Computed values

Q: What does transition-state theory on rev-vdW-DF2//r²SCAN+rVV10 give for the reaction O-H* + RuCpEt(CO)2 → O-Ru(C5H5)(CO)2* + C2H6 (RuCpEt(CO)2 = dicarbonyl(cyclopentadienyl)(ethyl)ruthenium) at a full inhibitor layer of (dimethylamino)trimethylsilane (bound by SiMe3(NMe2) + H* → SiC3H9* + C2H7N; 0.7 per nm²) on methylated a-SiO2 (SiOCH model) with 2.8 Si-CH3 and 1.4 OH per nm² (in-plane cell area 1.45 nm², pressure of the gas 10 Pa) (remark: not checked against measurements; a higher saddle may lie on the way; an unconfirmed saddle; one patch of a glass that a learned potential made; the slab may have a lower form; with estimated vibrations)?
A: The log10[k(250 °C)/s⁻¹] for the adsorbed precursor state reacting is -13.0.

Q: What does transition-state theory on optB88-vdW//r²SCAN+rVV10 give for the reaction Mo(cht)(CO)3 → C10H7MoO3* + H* (by C-H scission, on the surface's metal atoms; Mo(cht)(CO)3 = tricarbonyl(cycloheptatriene)molybdenum) at a full inhibitor layer of butanal (bound by butanal → C4H7O* + ½ H2; 5.6 per nm²) on clean TiN(100) (in-plane cell area 1.78 nm², pressure of the gas 10 Pa) (remark: not checked against measurements; a higher saddle may lie on the way; its electronic state is in doubt; with estimated vibrations)?
A: The log10[k(250 °C)/s⁻¹] for the adsorbed precursor state reacting is -26.0.

Task: estimate the transition-state theory on HSE06-D3(BJ)//r²SCAN+rVV10 result for the reaction O-H* + RuCpEt(CO)2 → O-RuEt(CO)2* + CpH (RuCpEt(CO)2 = dicarbonyl(cyclopentadienyl)(ethyl)ruthenium) on β-Si3N4(0001) surface with OH and NH densities of 6.0 and 6.0 nm⁻², respectively (in-plane cell area 1.50 nm², pressure of the gas 10 Pa) (remark: r2SCAN+rVV10 missed its lab check on sticking probabilities; the slab has a lower form; with estimated vibrations).
Answer: log10[k(250 °C)/s⁻¹] for the adsorbed precursor state reacting -2.7

Q: What does transition-state theory on rev-vdW-DF2//r²SCAN+rVV10 give for the reaction O-[C3H9Si]* + Hf(NMe2)4 → O-Hf(NMe2)3* + [C3H9Si]NMe2 (Hf(NMe2)4 = tetrakis(dimethylamido)hafnium) at a full inhibitor layer of methoxytrimethylsilane (bound by SiMe3(OMe) + H* → SiC3H9* + CH4O; 2.5 per nm²), less one molecule per cell, on amorphous HfO2 with 6.7 OH per nm² (1.19 nm² cell, gas at 10 Pa) (remark: not checked against measurements; one patch of a glass that a learned potential made; with estimated vibrations)?
A: The log10[k(250 °C)/s⁻¹] for the adsorbed precursor state reacting is -7.2.

Q: What does transition-state theory on optB88-vdW//r²SCAN+rVV10 give for the reaction butanal → C4H7O* + H* (as an enolate) on amorphous WO3 with 4.1 OH per nm² (a model of tungsten's native oxide) (1.46 nm² cell, gas at 10 Pa) (remark: r2SCAN+rVV10 missed its lab check on sticking probabilities; a lower path may exist; one patch of a glass that a learned potential made; with estimated vibrations)?
A: The log10[k(250 °C)/s⁻¹] for the adsorbed precursor state reacting is -1.0.

Q: What does transition-state theory on optB88-vdW//r²SCAN+rVV10 give for the reaction [C6H15O3Si]* + Ru(EtCp)2 → EtCp* + [C6H15O3Si]Ru(EtCp)* (Ru(EtCp)2 = bis(ethylcyclopentadienyl)ruthenium) at a full inhibitor layer of trimethoxy(propyl)silane (bound by Si(nPr)(OMe)3 → SiC6H15O3* + ½ H2; 1.9 per nm²) on bare Ru(0001) (1.57 nm² cell, gas at 10 Pa) (remark: not checked against measurements; a higher saddle may lie on the way; with estimated vibrations)?
A: The log10[k(250 °C)/s⁻¹] for the adsorbed precursor state reacting is -23.2.

Task: estimate the transition-state theory on rev-vdW-DF2//r²SCAN+rVV10 result for the reaction SiH(NMe2)3 → SiH(NMe2)2* + NMe2* (SiH(NMe2)3 = tris(dimethylamino)silane) at a full inhibitor layer of butanethiol (bound by BuSH → C4H9* + S* + ½ H2; 2.7 per nm²) on bare W(110) (1.48 nm² cell, gas at 10 Pa) (remark: not checked against measurements; an unconfirmed saddle; the inhibitors move aside, over an unknown barrier; with estimated vibrations).
Answer: log10[k(250 °C)/s⁻¹] for the adsorbed precursor state reacting -12.9

Task: estimate the transition-state theory on rev-vdW-DF2//r²SCAN+rVV10 result for the reaction Mo(NtBu)2(NMe2)2 → Mo(NtBu)(NMe2)2* + NtBu* (Mo(NtBu)2(NMe2)2 = bis(tert-butylimido)bis(dimethylamido)molybdenum) at a full inhibitor layer of (dimethylamino)trimethylsilane (bound by SiMe3(NMe2) → SiC5H14N* + ½ H2; 2.0 per nm²) on clean (110) facet of Mo (in-plane cell area 1.54 nm², pressure of the gas 10 Pa) (remark: not checked against measurements; from a constrained structure, not a true saddle; its electronic state is in doubt; the inhibitors move aside, over an unknown barrier; with estimated vibrations).
Answer: log10[k(250 °C)/s⁻¹] for the adsorbed precursor state reacting -34.5

Task: estimate the transition-state theory on ωB97M-V//r²SCAN+rVV10 result for the reaction O-H* + HfCp2Me2 → O-Hf(C5H5)Me2* + CpH (HfCp2Me2 = bis(cyclopentadienyl)dimethylhafnium) on hydroxylated monoclinic ZrO2 (-111) surface with a bridging OH density of 4.5 nm⁻² (in-plane cell area 1.33 nm², pressure of the gas 10 Pa) (remark: r2SCAN+rVV10 missed its lab check on sticking probabilities; a lower path may exist; includes a rearrangement of the surface; with estimated vibrations).
Answer: log10[k(250 °C)/s⁻¹] for the adsorbed precursor state reacting 3.5

Q: What does transition-state theory on rev-vdW-DF2//r²SCAN+rVV10 give for the reaction Ta(NMe2)5 → Ta(NMe2)4* + NMe2* (Ta(NMe2)5 = pentakis(dimethylamido)tantalum) at a full inhibitor layer of acetylacetone (enol) (bound by Hacac → C5H7O2* + ½ H2; 2.7 per nm²), less one molecule per cell, on clean (111) facet of Cu (in-plane cell area 1.48 nm², pressure of the gas 10 Pa) (remark: not checked against measurements; an unconfirmed saddle; the inhibitors move aside, over an unknown barrier; with estimated vibrations)?
A: The log10[k(250 °C)/s⁻¹] for the adsorbed precursor state reacting is -2.4.

Q: What does transition-state theory on HSE06-D3(BJ)//r²SCAN+rVV10 give for the reaction [C2H3O2]* + Ru(EtCp)2 → EtCp* + [C2H3O2]Ru(EtCp)* (Ru(EtCp)2 = bis(ethylcyclopentadienyl)ruthenium) at a full inhibitor layer of acetic acid (bound by AcOH + OH* → C2H3O2* + H2O; 5.4 per nm²), less one molecule per cell, on amorphous Al2O3 with 7.2 OH per nm² (1.11 nm² cell, gas at 10 Pa) (remark: not checked against measurements; from a constrained structure, not a true saddle; one patch of a glass that a learned potential made; the reference layer relaxed to a lower form; the slab has a lower form; with estimated vibrations)?
A: The log10[k(250 °C)/s⁻¹] for the adsorbed precursor state reacting is -31.4.

Task: estimate the transition-state theory on optB88-vdW//r²SCAN+rVV10 result for the reaction [C4H9S]* + HfCl4 → Cl* + [C4H9S]HfCl3 at a full inhibitor layer of butanethiol (bound by BuSH + OH* → C4H9S* + H2O; 5.2 per nm²), less one molecule per cell, on amorphous InGaZnO4 with 6.9×10¹⁴ OH/cm² (in-plane cell area 1.16 nm², pressure of the gas 10 Pa) (remark: not checked against measurements; from a constrained structure, not a true saddle; one patch of a glass that a learned potential made; the products lie above the transition state; the slab has a lower form; the top may be a constrained point on the way into the layer; with estimated vibrations).
Answer: log10[k(250 °C)/s⁻¹] for the adsorbed precursor state reacting 7.1